1. amorphous In-Ga-Zn-O (In:Ga:Zn = 3:2:1), Ga atom (bonded to 4 O at 1.82 to 1.83 Å), defect-free, melt-quenched sample 5: r²SCAN with semicore states (remark: such values missed their lab check; a learned potential made the glass) quadrupole coupling C_Q of ⁷¹Ga 8.6 MHz
2. H/Si0.5Ge0.5(100)-(2×1) at a coverage of one H on each dimer atom, etch step (*Si)GeH3 + H(g) → *Si• + GeH4(g) (H• breaking the last Ge-Si back bond, from the Ge side; once the site has reacted with 2 H2), reactive Ge starting with H, H, H, Si neighbours at 1.53, 1.53, 1.54, 2.40 Å, losing its 2.40 Å bond, 1.22 nm² simulation cell: rev-vdW-DF2//r²SCAN+rVV10 (remark: r2SCAN+rVV10 missed its lab check on barriers; no saddle was found; one random arrangement of the alloy; semilocal DFT tends to lower or remove radicals' barriers) overall barrier (largest rise from any state to a later one, desorption included) 0.26 eV
3. AlCl3 adsorbed on Al/Co-terminated CoAl(110) precovered with 6.6 Cl per nm², 0.91 nm² cell: rev-vdW-DF2 (remark: this method missed its lab check on clean surfaces; the layer rearranges into a higher form than its reference, and a lower one may exist; an adsorbed state may be short-lived) adsorption energy (negative if bound) -0.95 eV
4. protonolysis reaction BH(CH3)2(g) + H2(g) → BH2CH3(g) + CH4(g): ωB97M-V//ωB97X-D3(BJ) reaction enthalpy at 298 K -1.9 kJ/mol, Gibbs energy of reaction at 100 °C and 1 bar -7.3 kJ/mol, Gibbs energy of reaction at 200 °C and 1 bar -8.6 kJ/mol, Gibbs energy of reaction at 300 °C and 1 bar -9.6 kJ/mol, Gibbs energy of reaction at 400 °C and 1 bar -10.3 kJ/mol
5. N2O* → N2* + O* on Ru(0001) with 1.3 2,4-dimethylpentadienyl ligands per nm² preadsorbed, 1.59 nm² cell, dmpd: 2,4-dimethylpentadienyl: optB88-vdW//rev-vdW-DF2 (remark: not checked against measurements) reaction energy (each species adsorbed separately) -2.57 eV
6. zinc-blende GaAs, tantalum replacing gallium, charge +1, spin 1/2, about D2d symmetry, nucleus: Ga with 4 As at 2.45 Å, 8.02 Å from the atom with the most spin, mean of 8 alike: r²SCAN on HSE06 geometries (remark: the isotropic part lacks core polarization; in a test radical the isotropic part was over 25% off the all-electron value) isotropic ⁶⁹Ga hyperfine coupling a 5.40 MHz, axial ⁶⁹Ga hyperfine coupling b (A∥ = a + 2b) 0.27 MHz
7. antipolar orthorhombic (Pbca) ZrO2, clamped to the polar phase's (101) plane at 0% biaxial strain, in its own lowest orientation: LDA (remark: not checked against measurements) energy relative to the polar Pca21 film -12.1 meV per formula unit
8. hexagonal La2O3 [P-3m1], Y on La's site next to interstitial H, charge +1, C1 symmetry, atom: the defect's H, with 1 O, 1 Y and 2 La as neighbours: r²SCAN single-atom (Einstein) wavenumber (stiffest axis, with all other atoms held) 3275 cm-1, single-atom (Einstein) wavenumber (middle axis, with all other atoms held) 1135 cm-1, single-atom (Einstein) wavenumber (softest axis, with all other atoms held) 640 cm-1
9. a-InGaO (In:Ga = 1:2), In atom (bonded to 5 O; 2.87 Å from the defect) at interstitial H (charge +1; as a hydroxyl; nearest metals Ga at 2.5 Å, In at 2.9 Å, In at 2.9 Å, Ga at 3.0 Å and Ga at 3.2 Å): r²SCAN (remark: not checked against measurements; a learned potential made the glass; the structure isn't a minimum in HSE06; without the cell's charged background, about 0.2 eV higher per unit of positive charge; with the core hole its sign may differ) initial-state In 1s binding-energy shift (relative to its element's mean in the defect-free film) -0.08 eV, initial-state In 1s binding-energy shift (relative to the same atom without the defect) 0.08 eV
10. amorphous In-Ga-Zn-O (In:Ga:Zn = 1:4:1), O atom (bonded to 1 In and 2 Ga at 1.83 to 2.09 Å), defect-free, melt-quenched sample 5: r²SCAN with semicore states (remark: such values missed their lab check; a learned potential made the glass) quadrupole coupling C_Q of ¹⁷O 5.72 MHz
11. reaction Ir(EtCp)(chd)(g) → Ir(s) + cyclo[C(CHCH3)CHCHCHCH](g) + C6H6(g) + 3/2 H2(g), chd: 1,3-cyclohexadiene: ωB97M(2) with measured sublimation enthalpies (remark: the same calculation in ωB97M-V missed its lab check) reaction enthalpy at 298 K 1.60 eV
12. gaseous Cd2I4, the dimer of CdI2, from the crystal structure (P3m1, Z = 10, primitive cell): rev-vdW-DF2 dipole moment 0.00 D
13. MgO [Fm-3m], N on O's site next to Ti on Mg's site, charge 0, spin 1/2, about C4v symmetry, nucleus: O with 5 Mg at 2.12 to 2.14 Å and 1 Ti at 2.20 Å, 2.2 Å from the atom with the most spin: PBEsol on HSE06 geometries isotropic ¹⁷O hyperfine coupling a 0.10 MHz, axial ¹⁷O hyperfine coupling b (A∥ = a + 2b) -0.45 MHz, quadrupole coupling eQVzz/h of ¹⁷O -0.13 MHz, net spin on the atom (in its Voronoi cell) -0.001 electrons
14. the aqueous cleavage of the Si-N bond of SiF3-N(SiH3)2 (a cluster model of silicon nitride) by F⁻, 1 further explicit water, etchant at 1 mol/L, associative path: DLPNO-CCSD(T)/CBS//B3LYP-D4 plus ωB97M-V/SMD solvation (remark: this method missed its lab check; with so few waters the separated reactants lie too high, so the etchant seems too reactive) Gibbs energy of the reactant complex relative to the separated reactants (25 °C) 32.4 kJ/mol, Gibbs energy of the first intermediate relative to the separated reactants (adduct, 25 °C) -76.8 kJ/mol, Gibbs energy of the second transition state relative to the separated reactants (Si-O forms, 25 °C) -44.7 kJ/mol, Gibbs energy of the second intermediate relative to the separated reactants (adduct, 25 °C) -42.8 kJ/mol, Gibbs energy of the third transition state relative to the separated reactants (H transfer, 25 °C) 4.8 kJ/mol, Gibbs energy of the third intermediate relative to the separated reactants (adduct, 25 °C) -59.0 kJ/mol
15. ferroelectric orthorhombic HfO2, complex formed by magnesium replacing hafnium and silicon replacing hafnium, charge -3, spin 1/2, about C1 symmetry, nucleus: Hf with 7 O at 2.08 to 2.21 Å, 3.3 Å from the atom with the most spin: r²SCAN on HSE06 geometries (remark: the electron may be partly the host's own) net spin on the atom (in its Voronoi cell) 0.005 electrons
16. wurtzite AlN, platinum replacing aluminum, charge -2, spin 1/2, about C1 symmetry, nucleus: Al with 4 N at 1.88 to 1.89 Å, 5.08 Å from the atom with the most spin: DD-PBE0 on HSE06 geometries quadrupole coupling eQVzz/h of ²⁷Al 0.21 MHz, net spin on the atom (in its Voronoi cell) 0.003 electrons
17. precursor complex in the gas-phase ligand metathesis of VOCl3 with AlI3 giving VOCl2I and AlClI2, singlet spin state: ωB97X-D3(BJ) Al-Cl distance (bond that the reaction forms) 3.97 Å, Al-Cl Mayer bond order (bond that the reaction forms) 0.00
18. Al2O3 on As-terminated In0.5Ga0.5As(001), Al atom (bonded to 5 O at 1.84 to 2.21 Å and 1 As at 2.59 Å; bonded to the added O; 1.3 Å into the amorphous Al2O3 from the interface) at an As dangling bond (backed by one Al, one Ga and one In) with added OH (charge -2; 0.1 Å into the In0.5Ga0.5As from the interface) in a stack: r²SCAN ΔSCF on HSE06 geometries (remark: atoms' shifts narrowly missed their lab check; one small model of the interface; the alloy is an ordered stand-in; the passivant doesn't stay bonded at the defect; the defect has rebonded away from its first site; the frozen core made Al's shifts 12% off in test molecules) core-level Al 2p binding-energy shift (relative to the same atom without the defect) -0.75 eV
19. a free-standing (100) film of 6 cation layers cut from rutile (P42/mnm) SnO2, 2×1 cell, with 3 HF taken up on each face per 30 Å² cell: PBEsol on r²SCAN+rVV10 geometries (remark: not checked against measurements; some molecules are loosely bound and turn easily; sensitive to the arrangement of H) magnitude of the difference between its faces' vacuum levels 0.00 eV
20. initially bare TiN(100), after 5.6 exchanges per nm² of N for O, one impact of a neutral 25 eV Ar atom, perpendicular incidence, aimed at a spot 0.1 Å from the uppermost Ti, trajectory missing an Ti 0.2 Å below the top by 0.10 Å and an N at the top by 1.94 Å, substrate temperature 0 K, depths below the highest host atom, negative above it: r²SCAN molecular dynamics (remark: one trajectory, not a mean) kinetic energy of the slab (at 44.9 fs) 8.44 eV, kinetic energy of the slab (at 63.5 fs) 8.12 eV, kinetic energy of the slab (at 81.6 fs) 8.25 eV, kinetic energy of the slab (at 98.6 fs) 12.55 eV, kinetic energy of the slab (at 114.1 fs) 10.22 eV, kinetic energy of the slab (at 130.9 fs) 8.84 eV
21. compacted SiO2 glass, reaction Si-O + NH3 → Si-NH2 + H-O of one molecule with one Si-O bond, at the TS for cleavage of one typical Si–O bond (length 1.62 Å, Si–O–Si angle 125°, Si center bound to 4 O, departing O to 2 Si): r²SCAN+rVV10 (remark: the glass is a bond-switching model; a higher saddle may lie on the way) Bader charge of the attacked Si 3.22 e, Bader charge of the leaving O -1.48 e, Bader charge of the molecule's N -1.57 e, Bader charge of the transferred H 0.57 e
22. H_O in a-InLaO (In:La = 5:1): HSE06 (relaxed in HSE06) (remark: a learned potential made the glass; not checked against measurements; leaves out levels buried in the valence band; some of its traps are shallow in r2SCAN, and may ionise in a larger cell) standard deviation over sites of the filled Kohn-Sham defect level (charge -1) 0.44 eV
23. β-Ga2O3 [C2/m, #12], niobium replacing gallium, octahedral Ga site, charge state +1, 1 unpaired electron, no phonon–free-carrier scattering, 1×10²⁰ cm⁻³: r²SCAN + T-matrix and Boltzmann transport (remark: this method missed its lab check on dopants that give free carriers; leaves out scattering by the defect's spin or reorientation; the longest shear waves are probably too slow) mean phonon-defect scattering rate from the mass change alone (1 THz) 0.0092 ns⁻¹
24. beta-Si3N4 [P6_3/m, #176], selenium replacing nitrogen, isotropic average, defects of charge -1 at the N(2c) site on the C3 axis, excluding scattering by free carriers: PBEsol (partly with r²SCAN force constants) + T-matrix and Boltzmann transport (remark: the same calculation in r2SCAN missed its lab check on dopants that give free carriers; the defect's scattering is probably a little low; may not be converged in the phonon mesh; rough, as it's largely extrapolated to long waves; this method makes the pure crystal's conductivity far too high) lattice thermal conductivity at 300 K (1e21 defects/cm³) 22.0 W/(m K)